bare In0.5Ga0.5As(110), C atom (bonded to H and 2 C; one of 3 alike) of intact adsorbed pyridine, coverage 0.69 per nm²
functional: HSE06 ΔSCF on r²SCAN+rVV10 geometries
remark: its lab check passed, but had no case like this; the alloy is an ordered stand-in; less sure, as electrons probably drifted into a level that the hole pulls down
C 1s BE (vs. E<sub>vac</sub> of the adsorbate-free surface, one-point calibration to experiment): 290.41 eV

interstitial F atom beneath the PtSi(011) surface with Si termination, axes b < a < c, weakest-bound atom of a 5.1 F atoms/nm² adlayer (4 per cell), rest left on the surface, most stable site 2.37–4.73 Å below the surface
functional: rev-vdW-DF2
maximum host-atom displacement induced by all F atoms in the cell: 0.97 Å
energy cost of the host-lattice distortion caused by all F atoms in the cell together: 2.47 eV

IGZO (P2/m, monoclinic), defect pair of the indium vacancy and tungsten on the indium site, Ga and Zn ordered in rows, charge -1, spin 1/2, on the In site with 6 O at a mean 2.19 Å and the In site with 6 O at a mean 2.19 Å, about C1 symmetry, nucleus: In with 6 O at 2.09 to 2.25 Å, 3.27 Å from the atom with the most spin
functional: PBEsol on HSE06 geometries
remark: sensitive to the k-mesh
NQCC of ¹¹⁵In: 164 MHz
Voronoi spin population of the atom: 0.036 electrons

HI* dissociation into H* and I* on PF<sub>3</sub>-covered Rh(111) (PF<sub>3</sub> coverage 3.0 nm⁻²), cell cross-section 1.01 nm^2
functional: harmonic transition-state theory on rev-vdW-DF2
remark: this method missed its lab check on clean surfaces' barriers; the saddle is mainly another motion than the bond's breaking
log10 k<sub>f</sub>(200 °C) in s⁻¹: 12.6
log10 k<sub>f</sub>(300 °C) in s⁻¹: 12.7
log10 k<sub>f</sub>(400 °C) in s⁻¹: 12.8
log10 of the reverse rate constant in s⁻¹ at 300 °C, per site at unit coverages: -2.8

monoclinic HfO2 (P21/c), La on Hf's site next to Ta on Hf's site, charge +1, spin 1/2, about C1 symmetry, nucleus: Hf with 7 O at 2.00 to 2.42 Å, 2.09 Å from the atom with the most spin
functional: HSE06
remark: the isotropic part lacks core polarization
¹⁷⁷Hf Fermi contact hyperfine interaction: -24.9 MHz
¹⁷⁷Hf dipolar HFC A<sub>dip</sub> (A∥ = A<sub>iso</sub> + 2A_dip): -1.03 MHz

a-In-Ga-O (cation ratio In:Ga = 1:2), O atom (bonded to 3 Ga; 3.95 Å from the defect) at interstitial H (charge -1; as H on metal; nearest metals In at 1.8 Å, Ga at 1.9 Å, Ga at 2.6 Å, In at 2.7 Å and Ga at 3.2 Å)
functional: LAK on r²SCAN geometries
remark: such values missed their lab check; a learned potential made the glass; usually not the lowest form at this charge
oxygen-17 quadrupolar coupling C_Q: 5.79 MHz

an N vacancy near the interface of SiO2 on Si3N4 (model 2), 4.9 Å into the amorphous Si3N4 from interface 2, at a site bonded to 3 Si
functional: TASK
remark: one site in one model; a metastable level in HSE06; the glass itself may hold the carrier; the carrier is trapped on other atoms nearby; its rebonding leaves an atom further out short of a bond; the same calculation in HSE06 missed its lab check
ε(+2/+1) − E<sub>VBM</sub>, a-Si<sub>3</sub>N<sub>4</sub>: 0.50 eV

clean GaAs (110) facet, reaction Sb(CH3)3(g) → Sb(CH3)2* + CH3* (dissociative adsorption; Sb(CH3)2 goes to the As atom and CH3 to the Ga atom) at two bonded surface atoms (bare Ga and bare As), periodic surface cell, 1.35 nm²
functional: transition-state theory on r²SCAN+rVV10
remark: this method missed its lab check on barriers; a higher saddle may lie on the way
log10 r (r in s⁻¹ per free site), from the gas phase at 1 Torr and 400 °C: -5.3
log10 r (r in s⁻¹ per free site), from the gas phase at 1 Torr and 550 °C: -4.2
log10 r (r in s⁻¹ per free site), from the gas phase at 1 Torr and 700 °C: -3.4
log10 k<sub>ads</sub>→TS (k in s⁻¹) at 400 °C: -0.8
log10 k<sub>ads</sub>→TS (k in s⁻¹) at 550 °C: 1.7
log10 k<sub>ads</sub>→TS (k in s⁻¹) at 700 °C: 3.4

hafnon (hafnium silicate), defect pair of phosphorus on the silicon site and fluorine on the oxygen site, +1 charge state, S = 1/2, symmetry close to Cs
functional: PBEsol on HSE06 geometries
remark: this charge is never the stable one
integrated spin density summed over all F sites: 0.00 electrons
integrated spin density summed over all Hf sites: 0.04 electrons
integrated spin density summed over all O sites: 0.48 electrons
integrated spin density summed over all P sites: 0.46 electrons
integrated spin density summed over all Si sites: 0.03 electrons

F-doped amorphous In-Zn-O (one F_O, In:Zn = 2:1), for E<sub>F</sub> at the conduction band minimum and ½F<sub>2</sub> and ½O<sub>2</sub> reservoirs, at the oxygen site formerly bound to indium at 2.05, 2.11 and 2.13 Å
functional: HSE06
remark: a learned potential made the glass; not checked against measurements; one site in one model; includes a lasting rearrangement of the glass
defect formation energy, q = +1: -1.34 eV

gaseous AsCl2(NiPr2), name: dichloro(diisopropylamino)arsine
functional: binary-encounter-Bethe (BEB) theory on Hartree-Fock orbitals with an ωB97M-V threshold
remark: this method missed its lab check
maximum total ionisation cross section by electron impact: 26.9 Å²

reaction in which H<sub>3</sub>PO<sub>4</sub> cleaves the Ti–N bond of TiF<sub>3</sub>-NHTi(OH)<sub>3</sub>, a model fragment of an oxidised titanium nitride surface, in an aqueous medium, with 3 extra explicit water molecules and 1 M etchant, route where the new group first attaches to the metal
functional: LC-ωPBE-D3(BJ)/SMD//B3LYP-D4
remark: this method missed its lab check; rough, as its top isn't a saddle; the metal has fewer neighbors than in many solids, so may react far more easily than its film; the metal may hold too few waters; ωB97M-V's barriers on metals are below measured ones; forms with a further bridge, which can be much lower, were left out
activation free energy at 25 °C (largest rise from the reactants or any earlier minimum): 45.3 kJ mol⁻¹
log10 of the pseudo-first-order Eyring rate constant per bond in s⁻¹ at 25 °C and 1 mol/L etchant: 4.8